DFT results

rev-vdW-DF2 gives an ultrathin sheet of W2NbS5Se (-1.5% uniaxial strain along a shortest lattice vector) (remark: doubtful) a work function φ of 5.8 eV.
DFT (PBEsol) predicts that an ultrathin sheet of ReSSe has a work function φ of 4.3 eV.
WC gives an ultrathin sheet of Cu3CdO4 (on the lattice of CdSn3O4) (remark: doubtful) a work function φ of 5.4 eV.
DFT (PBE) gives a sheet of MoReS4 (-1.2% biaxial strain in its plane) a work function φ of 4.5 eV.
DFT (PBEsol) predicts that an ultrathin sheet of NbTaPdS6 (+6% uniaxial strain along a shortest lattice vector) (remark: doubtful) has a work function φ of 5.9 eV.
DFT (PBEsol) gives an ultrathin sheet of FeOCl a work function φ of 6.3 eV.
r2SCAN+rVV10+SOC predicts that an ultrathin sheet of SnZrSe3Te (remark: doubtful) has a work function φ of 5.5 eV.
rev-vdW-DF2 predicts that a sheet of TaSe2 has a work function φ of 5.5 eV.
DFT (PBEsol) gives an ultrathin sheet of SnTiSe4 (+0.8% biaxial strain in its plane) a work function φ of 5.8 eV.
DFT (PBEsol) predicts that an ultrathin sheet of WTiS2Se2 (remark: doubtful) has a work function φ of 5.2 eV.
DFT (PBE) predicts that an ultrathin sheet of SnHfSe2Te2 (remark: doubtful) has a work function φ of 5.4 eV.
DFT (PBEsol) gives an ultrathin sheet of TiSSe (+2.4% uniaxial strain in its plane, at right angles to a shortest lattice vector, other dimensions held) a work function φ of 5.5 eV.
r2SCAN meta-GGA gives an ultrathin sheet of C a work function φ of 4.3 eV.
TPSS gives a sheet of HfSnSe2S2 (remark: doubtful) a work function φ of 6.1 eV.
r2SCAN meta-GGA gives a sheet of Ge (remark: doubtful) a work function φ of 4.6 eV.
rev-vdW-DF2 gives a sheet of W2Ti2STe7 a work function φ of 5.0 eV.